{"formula": "MoV(110) surface", "sg": "No. 129", "case": "10.8 Å thick film", "xc": "PBEsol", "density of states N(E) averaged over approximately E_F ± 0.2 eV [states/eV per atom]": 0.913}
{"formula": "VRbP2S7", "sg": "No. 5", "case": "Sb_S center (site 2 of 4), 1-in-28 replacement", "xc": "PBEsol", "theoretical E_gap (HOMO-LUMO) [eV]": 0.103}
{"formula": "Al6Ni5Pt", "sg": "No. 123", "case": "neutral V_Al center (site 3 of 3), 48-atom host supercell, chemical potentials taken from the elemental phases", "xc": "PBEsol", "energy of formation [eV]": 2.81}
{"formula": "B24C5As", "sg": "No. 1", "case": "two solute atoms near each other", "xc": "HSE06", "remark": "doubtful: the cells may differ in a second way, such as a distortion that only some of them made, so their differences needn't come from the stated change", "theoretical largest energy gap near the Fermi level [eV]": 1.449, "theoretical E_gap (HOMO-LUMO) [eV]": 1.015}
{"formula": "CoMg2Li9O3", "sg": "No. 164", "xc": "PET-OMat-S (machine-learned potential)", "G_VRH [GPa]": 19.91, "VRH Young's modulus [GPa]": 51.13, "highest phonon frequency at q = 0 for the cell used in the calculation [cm⁻¹]": 472.2, "isotropic Poisson ratio (VRH)": 0.284, "longitudinal acoustic velocity (polycrystalline average) [km/s]": 6.026, "transverse wave speed c_T in a polycrystalline solid [km/s]": 3.309}
{"formula": "Ni3Pt3Ge2Si4", "sg": "No. 25", "case": "Ga_Si center (site 3 of 4), 1-in-16 replacement", "xc": "r2SCAN", "remark": "doubtful: it includes the strain energy of another functional's geometry", "substitutional energy [eV]": -0.36}
{"formula": "Nb5Se4", "sg": "No. 87", "case": "Ce_Nb center (12-fold site), 1-in-15 replacement", "xc": "PBEsol", "density of states N(E) averaged over approximately E_F ± 0.4 eV [states/eV per atom]": 0.665}
{"formula": "ordered Ga0.5Al0.5As0.5Sb0.5(010) surface", "sg": "No. 25", "case": "14.6 Å thick film", "xc": "HSE06", "CBM depth below vacuum [eV]": 4.05}
{"formula": "ordered W0.5Mo0.5S1.5Se0.5", "sg": "No. 26", "case": "ultrathin sheet, 1-layer", "xc": "r2SCAN+D3(BJ)-ATM", "formation enthalpy [eV per atom]": -0.88}
{"formula": "SnCo5Fe3Ta3", "sg": "No. 8", "xc": "PET-OMat-S (machine-learned potential)", "G_VRH [GPa]": 76.55, "VRH Young's modulus [GPa]": 198.9, "highest phonon frequency at q = 0 for the cell used in the calculation [cm⁻¹]": 358.1, "mixing energy relative to Ta3Fe8Sn and Ta3Co8Sn in the R3m structure [meV/atom]": 2.413, "isotropic Poisson ratio (VRH)": 0.299, "longitudinal acoustic velocity (polycrystalline average) [km/s]": 4.741}
{"formula": "Nb4Ti2CN5", "sg": "No. 1", "case": "neutral V_Nb center (site 1 of 4), 36-atom host supercell, chemical potentials taken from the elemental phases", "xc": "PBEsol", "energy of formation [eV]": 1.88}
{"formula": "Sn3Ge2Se10", "sg": "P-3m1", "case": "Ga substituting for Sn (site 2 of 2), 1 in 9", "xc": "MACE-MPA-0 (machine-learned potential)", "remark": "doubtful: it includes the strain energy of another functional's geometry", "substitutional energy [eV]": 0.46}
{"formula": "YGaN2", "sg": "P3m1", "xc": "HSEsol", "remark": "doubtful", "directionally averaged hole effective mass (harmonic mean) [mₑ]": 1.498}
{"formula": "Ni2PtCo", "sg": "No. 123", "case": "neutral V_Ni center, 32-atom host supercell, chemical potentials taken from the elemental phases", "xc": "r2SCAN+rVV10", "remark": "doubtful: it includes the strain energy of another functional's geometry", "energy of formation [eV]": 1.56}
{"formula": "RhMnCaP2(100) surface", "sg": "No. 119", "case": "5.9 Å thick film", "xc": "r2SCAN", "remark": "doubtful", "work function [eV]": 3.88}
{"formula": "AlCdAgTe3(010) surface", "sg": "No. 8", "case": "11.1 Å thick film", "xc": "r2SCAN", "E_vac − E_VBM [eV]": 5.42}
{"formula": "Y3O4Cl", "sg": "No. 63", "case": "N_O center (site 1 of 3), 1-in-16 replacement", "xc": "PBEsol", "net magnetic moment of the simulation cell (spin only) [μB]": 1, "largest local magnetic moment (spin contribution) [μB]": 0.695}
{"formula": "HfSrP2(11-20) surface", "sg": "No. 160", "case": "11.5 Å thick film", "xc": "r2SCAN", "E_vac − E_VBM [eV]": 3.42}
{"formula": "SrBaGeAs2", "sg": "No. 4", "xc": "mBJ", "optical absorption threshold at 10 per micron [eV]": 1.435, "power reflection coefficient at 589 nm [%]": 35.91, "real refractive index (589 nm)": 3.622, "k (589 nm)": 1.114, "real refractive index (193 nm)": 1.363, "k (193 nm)": 2.009}
{"formula": "Sc5Co4Sn", "sg": "P4/mmm", "case": "(110) surface, 6.5 Å film", "xc": "r2SCAN", "density of states N(E) averaged over approximately E_F ± 0.2 eV [states/eV per atom]": 0.702}
{"formula": "Pt5Fe(10-10) surface", "sg": "No. 189", "case": "12.4 Å thick film", "xc": "r2SCAN", "net magnetic moment μ [μ_B/atom]": 0.92}
{"formula": "Sc4SnC2Se", "sg": "P-6m2", "case": "neutral C vacancy, 32-atom cell", "xc": "r2SCAN", "mean radial displacement of the defect's first coordination shell (positive outward) [angstrom]": 0.106, "largest atomic shift in the host crystal [angstrom]": 0.116}
{"formula": "Al2ZnTe4", "sg": "No. 111", "case": "In_Zn center, 1-in-4 replacement", "xc": "r2SCAN", "net magnetic moment of the simulation cell (spin only) [μB]": 0.926, "largest local magnetic moment (spin contribution) [μB]": 0.211}
{"formula": "VMoSe4", "sg": "No. 51", "case": "neutral Vac_Se center (next to 1 Mo and 2 V), 24-site supercell", "xc": "PBEsol+DMFT", "maximum long-time d-shell magnetic moment in the paramagnetic phase [μB]": 0.669, "largest instantaneous d-shell magnetic moment [μB]": 1.951}